Calculated properties

Q: What does DFT-r2SCAN give for wurtzite GaN with Sr on 4.17% of the cation sites and Sn on 4.17% of the cation sites (stress-free, one quasi-random Ga44Sr2Sn2N48 cell, single domain) (remark: not checked against measurements)?
A: The elastic constant C11 is 325 GPa, the elastic constant C12 is 126 GPa, the elastic constant C13 is 97 GPa, the elastic constant C33 is 350 GPa and the elastic constant C44 is 87 GPa.

Q: What does DFT-PBEsol give for wurtzite Al0.83Sc0.17N with 16.7% In on the cation sublattice (stress-free, one quasi-random Al32Sc8In8N48 cell, single domain) (remark: not checked against measurements)?
A: The elastic constant C11 is 296 GPa, the elastic constant C12 is 134 GPa, the elastic constant C13 is 117 GPa, the elastic constant C33 is 262 GPa and the elastic constant C44 is 84 GPa.

Q: What does DFT (LDA) give for Pr-doped polar orthorhombic HfO2 (Pca2₁) with Pr on 12.5% of cation sites and charge-compensating vacancies on 3.12% of O sites (stress-free, one quasi-random Hf28Pr4O62 cell, single domain, axis 1 the long one and 3 along the polarization as counted from fluorite) (remark: not checked against measurements; the polar phase is strongly distorted)?
A: The elastic constant C11 is 351 GPa, the elastic constant C22 is 409 GPa, the elastic constant C33 is 400 GPa, the elastic constant C23 is 149 GPa, the elastic constant C13 is 119 GPa and the elastic constant C12 is 144 GPa.

Task: estimate the r2SCAN+rVV10 result for polar orthorhombic (Pca21) HfO2 with Gd on 6.25% of the cation sites and compensating vacancies on 1.56% of the O sites ((001) film at +3% biaxial strain, one quasi-random Hf30Gd2O63 cell, single domain, axis 1 the long one and 3 along the polarization as counted from fluorite) (remark: not checked against measurements).
Answer: elastic constant C11 103 GPa, elastic constant C22 330 GPa, elastic constant C33 321 GPa, elastic constant C23 88 GPa, elastic constant C13 21 GPa and elastic constant C12 8 GPa

Task: estimate the DFT-HSE06 result for wurtzite GaN co-doped with Zn (8.33% of cation sites) and Ge (8.33% of cation sites) (stress-free, one quasi-random Ga40Zn4Ge4N48 cell, single domain) (remark: not checked against measurements).
Answer: elastic constant C11 356 GPa, elastic constant C12 131 GPa, elastic constant C13 96 GPa, elastic constant C33 384 GPa and elastic constant C44 97 GPa

Task: estimate the DFT-HSE06 result for Sc-doped polar orthorhombic HfO2 (Pca2₁) with Sc on 12.5% of cation sites and charge-compensating vacancies on 3.12% of O sites (stress-free, one quasi-random Hf28Sc4O62 cell, single domain, axis 1 the long one and 3 along the polarization as counted from fluorite) (remark: not checked against measurements).
Answer: elastic constant C11 356 GPa, elastic constant C22 400 GPa, elastic constant C33 400 GPa, elastic constant C23 128 GPa, elastic constant C13 101 GPa and elastic constant C12 136 GPa

Task: estimate the r2SCAN+rVV10 result for Pca2₁ ZrO2 with Lu on 12.5% and Nb on 12.5% of the cation sites (stress-free, one quasi-random Zr24Lu4Nb4O64 cell, single domain, axis 1 the long one and 3 along the polarization as counted from fluorite) (remark: not checked against measurements).
Answer: elastic constant C11 339 GPa, elastic constant C22 368 GPa, elastic constant C33 356 GPa, elastic constant C23 118 GPa, elastic constant C13 96 GPa and elastic constant C12 128 GPa

Task: estimate the DFT-HSE06 result for wurtzite AlN with Ca on 8.33% of the cation sites and Ta on 4.17% of the cation sites (stress-free, one quasi-random Al42Ca4Ta2N48 cell, single domain) (remark: not checked against measurements).
Answer: elastic constant C11 341 GPa, elastic constant C12 135 GPa, elastic constant C13 118 GPa, elastic constant C33 299 GPa and elastic constant C44 105 GPa

Q: What does DFT-PBEsol give for wurtzite AlN with 16.7% In on the cation sublattice ((0001) film at -3% biaxial strain, one quasi-random Al40In8N48 cell, single domain) (remark: not checked against measurements)?
A: The elastic constant C11 is 386 GPa, the elastic constant C12 is 169 GPa, the elastic constant C13 is 112 GPa, the elastic constant C33 is 412 GPa and the elastic constant C44 is 84 GPa.

Q: What does r2SCAN+rVV10 give for Zn-doped polar orthorhombic ZrO2 (Pca2₁) with Zn on 9.38% of cation sites and charge-compensating vacancies on 4.69% of O sites (stress-free, one quasi-random Zr29Zn3O61 cell, single domain, axis 1 the long one and 3 along the polarization as counted from fluorite) (remark: not checked against measurements)?
A: The elastic constant C11 is 325 GPa, the elastic constant C22 is 338 GPa, the elastic constant C33 is 349 GPa, the elastic constant C23 is 135 GPa, the elastic constant C13 is 119 GPa and the elastic constant C12 is 135 GPa.

Task: estimate the DFT-r2SCAN result for wurtzite Al0.83Sc0.17N with 4.17% La on the cation sublattice (stress-free, one quasi-random Al38Sc8La2N48 cell, single domain) (remark: not checked against measurements).
Answer: elastic constant C11 319 GPa, elastic constant C12 138 GPa, elastic constant C13 118 GPa, elastic constant C33 283 GPa and elastic constant C44 95 GPa

Task: estimate the DFT-PBEsol result for wurtzite AlN with Mg on 16.7% of the cation sites and Si on 16.7% of the cation sites ((0001) film at -2% biaxial strain, one quasi-random Al32Mg8Si8N48 cell, single domain) (remark: not checked against measurements).
Answer: elastic constant C11 381 GPa, elastic constant C12 156 GPa, elastic constant C13 107 GPa, elastic constant C33 373 GPa and elastic constant C44 94 GPa

Task: estimate the r2SCAN+rVV10 result for polar orthorhombic (Pca21) ZrO2 with La on 6.25% of the cation sites, Ti on 3.12% of the cation sites and compensating vacancies on 1.56% of the O sites (stress-free, one quasi-random Zr29La2TiO63 cell, single domain, axis 1 the long one and 3 along the polarization as counted from fluorite) (remark: not checked against measurements).
Answer: elastic constant C11 313 GPa, elastic constant C22 351 GPa, elastic constant C33 344 GPa, elastic constant C23 114 GPa, elastic constant C13 95 GPa and elastic constant C12 121 GPa

Task: estimate the DFT (LDA) result for wz-GaN:Sc (41.7 at.% of cations) with Sc in unbroken [0001] columns (stress-free, Ga28Sc20N48 cell, single domain) (remark: not checked against measurements).
Answer: elastic constant C11 280 GPa, elastic constant C12 153 GPa, elastic constant C13 132 GPa, elastic constant C33 213 GPa and elastic constant C44 77 GPa

Task: estimate the DFT-PBEsol result for wurtzite ZnO with 8.33% Mg on the cation sublattice (stress-free, one quasi-random Zn44Mg4O48 cell, single domain) (remark: not checked against measurements).
Answer: elastic constant C11 201 GPa, elastic constant C12 122 GPa, elastic constant C13 108 GPa, elastic constant C33 210 GPa and elastic constant C44 37 GPa

Task: estimate the DFT-r2SCAN result for wurtzite AlN with Ca on 25% of the cation sites and Ge on 25% of the cation sites (stress-free, one quasi-random Al24Ca12Ge12N48 cell, single domain) (remark: not checked against measurements).
Answer: elastic constant C11 255 GPa, elastic constant C12 118 GPa, elastic constant C13 101 GPa, elastic constant C33 251 GPa and elastic constant C44 80 GPa